Simulation summary

Crystal	Case	Method	Remark	Log10 of the uptake rate on Cu(111) over that on SiO2 (150 °C)	Log10 of the uptake rate on Cu(111) over that on SiO2 (250 °C)	Log10 of the uptake rate on Cu(111) over that on SiO2 (350 °C)
pair of bare Cu(111) and, as its reference, amorphous SiO$_{2}$ with 4.1 OH/nm²	initial uptake of (cyclopentadienyl)tris(dimethylamido)hafnium after the inhibitor diethyl sulfide (100 Pa; a full layer wherever it stays), p$_{precursor}$ = 10 Pa	transition-state theory on optB88-vdW//r²SCAN+rVV10 (no better than guessing on published processes)	r2SCAN+rVV10 missed its lab check on sticking probabilities; first steps on ideal surfaces, not a film's selectivity; one patch of a glass that a learned potential made; the slab has a lower form; this approach missed its lab check on selectivity; uptake on Cu(111) is rough	-0.1	-0.8	-1.6